First-principles data

According to optB88-vdW//rev-vdW-DF2, the elementary step cyclo[CH(SiI$_3$)CHCHCHCH]* → C5H5* + SiI$_3$* on C49-TiSi$_2$(021) (Si termination, cell axes a < c < b) (remark: not checked against measurements; the surface itself rearranges; an adsorbate has partly split) has a reaction energy at infinite separation of the adsorbed species of -0.50 eV.

At the r2SCAN+rVV10 level, the reaction O-SiMe2(NMe2)* + O3 → O-SiMe(NMe2)(CH2-OOOH)* (oxidant's insertion; following O-H* + SiMe2(NMe2)2 → O-SiMe2(NMe2)* + HNMe2; the grafted Si is bonded to one O of the surface) on α-cristobalite SiO2(101) with 4.9 single silanols per nm² (1.63 nm² cell) (remark: not checked against measurements) shows an energy change on going from the separated reactants to the product of -1.72 eV and a best-site reaction energy, separated reactants to product (best of the sites found) of -2.06 eV.

According to optB88-vdW//rev-vdW-DF2, SiBr$_2$Cl$_2$* → SiBr$_2$Cl* + Cl* on the Mo/Si-terminated (110) surface of tetragonal MoSi$_2$ (remark: not checked against measurements) has a reaction energy at infinite separation of the adsorbed species of -0.54 eV.

According to ωB97M-V//r2SCAN+rVV10, the reaction [C2H5O]* + Hf(NMe2)4 → NMe2* + [C2H5O]Hf(NMe2)3 (Hf(NMe2)4 = tetrakis(dimethylamido)hafnium) at a full inhibitor layer of ethanol (bound by EtOH + OH* → C2H5O* + H2O; 4.7 per nm²), less one molecule per cell, on amorphous Ta2O5 with 4.7 OH per nm² (1.27 nm² cell) (remark: not checked against measurements; one patch of a glass that a learned potential made; the slab has a lower form) has an overall energy change of reaction from isolated reactants to isolated products of -0.19 eV.

At the rev-vdW-DF2 level, *CH$_3$C(C)C(C)CH$_2$ → *CH$_2$C(C)C(C)CH$_2$ + *H over Ru(10-15) (remark: not checked against measurements) shows a reaction energy at infinite separation of the adsorbed species of -0.15 eV.

According to rev-vdW-DF2//r2SCAN+rVV10, the reaction [C4H9S]* + MoO2Cl2 → Cl* + [C4H9S]MoO2Cl at a full inhibitor layer of butanethiol (bound by BuSH + OH* → C4H9S* + H2O; 3.3 per nm²), less one molecule per cell, on amorphous HfO$_2$ with 6.7 OH per 100 Å² of surface (A = 1.19 nm² per cell) (remark: not checked against measurements; one patch of a glass that a learned potential made) has a reaction energy before product desorption, relative to the separated reactants of -0.71 eV and an overall energy change of reaction from isolated reactants to isolated products of 0.06 eV.

According to r2SCAN+rVV10//rev-vdW-DF2, the reaction Al(N(CH3)2)(C2H5)* → Al(C2H5)* + N(CH3)2* on Al/Sc-terminated Al3Sc(111) (remark: this method puts whole depositions too far uphill) has a reaction energy at infinite separation of the adsorbed species of 0.32 eV.

According to rev-vdW-DF2, the surface reaction C5H5* + O* → cyclo[CCHCHCHCH]* + OH* over Mo(110) (remark: not checked against measurements) has a reaction energy at infinite separation of the adsorbed species of 0.81 eV.